Calculations on the (301) BaSnSb2 surface (I4/mcm) with r²SCAN+rVV10 yield a surface energy of 0.61 J/m2.
With DFT-r2SCAN, we obtain for NaMgAl3 (I-4m2) a volume of 22.2 Å³/atom.
Calculations on the (001) Pb4La2O7 surface (P-1) with r²SCAN+rVV10 yield a surface energy of 0.17 J/m2.
With r²SCAN+rVV10, we obtain for wurtzite-derived orthorhombic zinc tin nitride (Pna21) a formation energy of -0.15 eV/atom.